First-principles data

When CaNi3Si2 (P6/mmm, hexagonal) is calculated with r2SCAN+rVV10, the density of electronic states g(E) within roughly 0.4 eV on either side of the Fermi level is 0.528 states/eV per atom.

We ran HSE06 hybrid DFT on TaSiP (P4/nmm) and found that its density of electronic states g(E) within roughly 0.2 eV on either side of the Fermi level is 0.179 states/eV per atom.

When CaInGe (P63/mmc, hexagonal) is calculated with SevenNet-l3i5 (machine-learned potential), the C44 is 18.81 GPa and the Poisson's ratio (Hill) is 0.388.

When a (0001)-oriented surface of MnPt2Sn4 (R-3m, rhombohedral) (9.1 Å film) is calculated with PBEsol+DMFT, the largest screened d-shell local moment in the paramagnetic phase is 3.687 μ_B and the max. instantaneous d moment is 3.807 μ_B.

We ran PET-OMat-S (machine-learned potential) on BaIrRh2In4 (R-3m, rhombohedral) (remark: without LO-TO splitting) and found that its maximum zone-center phonon frequency (no LO-TO splitting) is 171 cm-1.

We ran r2SCAN meta-GGA on Ga at the Mg position (Ga_Mg) in zinc-blende magnesium telluride (1 in 16) and found that its lattice parameter a is 6.471 angstrom, its avg. dopant–NN distance (4 neighbors) is 2.831 angstrom and its lattice volume change on a per-atom basis is 0.284 %.

When Nb at the Ta position (Nb_Ta) (site 2 of 2) in HfTi2TaN4 (P3m1, trigonal) (16.7% Nb) is calculated with r2SCAN meta-GGA, the lattice parameter a is 2.995 angstrom, the cell length c is 21.24 angstrom, the avg. dopant–NN distance (6 neighbors) is 2.203 angstrom and the lattice volume change on a per-atom basis is 0.035 %.

When a (11-20)-oriented surface of Pt3Cu (R-3m, rhombohedral) (5.4 Å film) is calculated with r2SCAN meta-GGA, the density of electronic states g(E) within roughly 0.2 eV on either side of the Fermi level is 1.474 states/eV per atom.

We ran DFT (PBEsol) on a neutral Ba vacancy (12-fold site) in Ba2CaAu (R3m) (28-atom cell) and found that its density of electronic states g(E) within roughly 0.4 eV on either side of the Fermi level is 1.090 states/eV per atom.

When a (0001)-oriented surface of Mg4Pt3 (R-3m, rhombohedral) (7.1 Å film) is calculated with PET-OMAD-S (machine-learned potential), the surface energy σ is 0.94 J m⁻².

We ran r2SCAN meta-GGA on a neutral Al-on-Au antisite in AuAlS2 (P2/c) (32-atom cell) and found that its calculated largest eigenvalue gap in the neighborhood of the Fermi level is 0.390 eV and its calculated highest occupied to lowest unoccupied eigenvalue gap is 0.000 eV.

We ran DFT (PBEsol) on a (1 0 0)-oriented surface of BaY2NiO5 (Immm, orthorhombic) (3.7 Å film) (remark: not the ground state) and found that its surface energy σ is 1.05 J m⁻².